Simulation summary

Ga5InTe4 (Cm, No. 8) | PBEsol | density of states within about 0.4 eV of the Fermi level: 0.320 states/eV per atom | shear modulus (Hill average): 25.13 GPa | Young's modulus (Hill average): 63.04 GPa | highest zone-centre vibration of the computed cell: 152.6 cm⁻¹ | energy of mixing from In3Te2 and Ga3Te2 in the R-3m structure: 5.638 meV/atom | Poisson's ratio (Hill average): 0.254